DFT results

Q: What does evGW0@PBEsol give for Ba2SiGeO6 (space group P2_1)?
A: The computed energy band gap is 6.59 eV.

Q: What does r2SCAN give for BaCaS2 (space group R-3m) (+1.6% biaxial strain in the (0001) plane, other dimensions held)?
A: The computed energy band gap is 2.53 eV.